Calculated properties

Ba1 Ca1 O1 Sb2 Sr2 in I4mm, no. 107 | r2SCAN and r2SCAN+rVV10 | largest ωLO among the polar modes: 337 cm⁻¹
orthorhombic KCdF₃ | r2SCAN | largest ωLO among the polar modes: 461 cm⁻¹